With LDA (VWN), we obtain for Sr4P2ClI (R-3m) a conduction-band effective mass of 0.45 m0.
Calculations on wolframite-type InVO4 (P2/c) with DFT (r2SCAN) yield a conduction-band effective mass of 2.84 m0.
With rev-vdW-DF2, we obtain for MgGeO3 (magnesium metagermanate) (P2_1/m, no. 11) (uniaxial strain ε = +3% along [010]) a conduction-band effective mass of 0.36 m0.
With HSE06+D3, we obtain for PbH3Cl (Cmc2_1, no. 36) a conduction-band effective mass of 0.44 m0.
With DFT (r2SCAN), we obtain for Cu2MnHfS4 (copper manganese hafnium sulfide) (I-42m, no. 121) ((010) in-plane biaxial strain of +2%, no out-of-plane cell relaxation) a conduction-band effective mass of 1.20 m0.
Calculations on B5PAs4 (R3m) with DFT (PBEsol) yield a conduction-band effective mass of 0.30 m0.
With rVV10, we obtain for GeH3Cl (germyl chloride) (Cmc2_1, no. 36) a conduction-band effective mass of 0.49 m0.
Calculations on C7H5NO5 (P-1) (-1.6% biaxial strain in the (100) plane) with r2SCAN+rVV10 (remark: doubtful) yield a conduction-band effective mass of 3.23 m0.